{"compound": "AlN", "system": "S_N–Sc_Al, charge 0, spin 1/2, about Cs symmetry, nucleus: Al with 3 N at 1.85 to 1.87 Å and 1 S at 2.19 Å, 3.71 Å from the atom with the most spin, mean of 2 alike", "method": "hybrid DFT (HSE06)", "remark": "rough, as it's sensitive to the k-mesh; the isotropic part lacks core polarization", "principal ²⁷Al hyperfine value (smallest in size) [MHz]": 7.73, "principal ²⁷Al hyperfine value (middle in size) [MHz]": 8.14, "principal ²⁷Al hyperfine value (largest in size) [MHz]": 11.3}
{"compound": "alpha-Al2O3", "space_group": "R-3c, rhombohedral", "system": "F_O–Zn_Al, charge -1, spin 1/2, about C1 symmetry, nucleus: Al with 5 O at 1.81 to 2.02 Å and 1 F at 2.10 Å, 2.84 Å from the atom with the most spin", "method": "hybrid DFT (HSE06)", "remark": "this charge is never the stable one; the isotropic part lacks core polarization", "principal ²⁷Al hyperfine value (smallest in size) [MHz]": 52.0, "principal ²⁷Al hyperfine value (middle in size) [MHz]": 52.2, "principal ²⁷Al hyperfine value (largest in size) [MHz]": 63.9}